Simulation summary

PBEsol gives the point defect S_As in rubidium arsenide (Rb3As) in P63/mmc, hexagonal (site fraction 1/6) (remark: doubtful: it includes the strain energy of another functional's geometry) a substitution energy of -1.4 eV.

PW91 predicts that P substituting for O (next to 1 Al, 1 Cd and 2 In) in CdInAlO4 in Imma (1 in 16) (remark: doubtful: it includes the strain energy of another functional's geometry) has a substitution energy of 5.9 eV.

LDA gives the point defect Sb_Mo in Mo3InSe3 in P63/m, hexagonal (site fraction 1/12) (remark: doubtful: it includes the strain energy of another functional's geometry) a substitution energy of 2.6 eV.

PET-OMat-S (machine-learned potential) predicts that Se substituting for As in zinc-blende GaAs in F-43m (1 in 16) has a substitution energy of -0.2 eV.

PBE gives the point defect B_Si (site 6 of 7) in Si7Ge6Sn in Cm, monoclinic (site fraction 1/21) a substitution energy of 0.9 eV.

r2SCAN+rVV10 predicts that the point defect Bi_Mn in Rb2MnS2 in Ibam, orthorhombic (site fraction 1/6) (remark: not the ground state; doubtful: it includes the strain energy of another functional's geometry) has a substitution energy of 3.0 eV.

MACE-MPA-0 (machine-learned potential) gives Sb substituting for Cd (site 4 of 4) in MgCd4ZnTe6 in Cm (1 in 12) a substitution energy of 1.9 eV.

PBEsol gives the point defect N_C (site 1 of 2) in tantalum carbide (TaC) in P63mc, hexagonal (site fraction 1/16) (remark: doubtful: it includes the strain energy of another functional's geometry) a substitution energy of -2.0 eV.

vdW-DF predicts that the point defect Mn_Co in cobalt aluminate (CoAl2O4) in Fd-3m, cubic (site fraction 1/4) (remark: doubtful: it includes the strain energy of another functional's geometry) has a substitution energy of -1.6 eV.

r2SCAN predicts that the point defect Ag_Ca in anhydrite (calcium sulfate) (site fraction 1/8) has a substitution energy of 8.8 eV.

PBE predicts that the point defect P_C in Ca2Si3C in R32, rhombohedral (site fraction 1/4) has a substitution energy of -1.9 eV.

r2SCAN predicts that La substituting for Th in ThSbTe in P4/nmm (1 in 8) has a substitution energy of -1.2 eV.